DFT results

## MgB₂SeS₃ in Cm, (100)-plane biaxial strain: +2.25%
optPBE-vdW results
lowest optical phonon frequency at Γ (imaginary shown as negative): 93.73 1/cm